First-principles data

compound & space group & case & theory & remark & result \\
\hline
Sr2Cu2MgO2S2 & I4/mmm & - & DFT-HSE06 & - & calculated energy band gap 2.85 eV \\
calcium ruthenium germanide (CaRu2Ge2) & I4/mmm & - & DFT-r2SCAN & without LO-TO splitting & highest phonon wavenumber at q = 0 (without LO–TO splitting) 284 1/cm \\
barium zirconium lead oxide (Ba3Zr2PbO9) & P-3m1 & ε_biax = -1.5% in the (0001) plane & vdW-DF-cx & - & calculated energy band gap 3.05 eV \\
ordered K0.2Na0.8F & R-3m & - & DFT-PBEsol & - & Hill shear modulus 27.30 GPa; isotropic Young's modulus in the Voigt–Reuss–Hill (VRH) scheme 67.89 GPa; C11 76.63 GPa; C12 25.28 GPa; C13 28.72 GPa \\